Simulation summary

compound & space group & functional & mixing energy relative to NaRhSe$_2$ and NaInSe$_2$ in the R$\bar{3}$m structure [meV per atom] \\
\hline
Na₂InRhSe₄ & P2/m, #10 & DFT-r2SCAN & 19.79 \\